When Sn2ZrTiO6 [P4/mmm] (on the lattice of Pb2ZrTiO6) is calculated with SevenNet-l3i5 (machine-learned potential), the wavenumber of the lowest-lying optical phonon at the Brillouin zone centre (negative if imaginary) is -265.3 cm-1.
We ran PET-OMat-S (machine-learned potential) on C₂HfSi [R3m] and found that its C44 is 21.72 GPa, its Voigt-Reuss-Hill Poisson ratio ν_VRH is 0.347, its longitudinal wave velocity of the polycrystalline aggregate is 5.685 km s⁻¹, its polycrystalline shear wave velocity is 2.751 km s⁻¹ and its Debye temperature derived from elastic moduli is 388.0 K.
When CaS [Fm-3m] (on the lattice of CaSe) is calculated with DFT-r2SCAN, the ε_∞ (isotropic average) is 4.388, the long-wavelength refractive index n_∞ averaged over polarisation directions is 2.095 and the linear birefringence (e-ray index minus o-ray index) is 0.000.
We ran DFT-PBEsol on hcp Cu and found that its density of states within about 0.2 eV of the Fermi energy is 0.322 states/eV per atom and its average band velocity magnitude at E_F is 10.02 10⁵ m/s.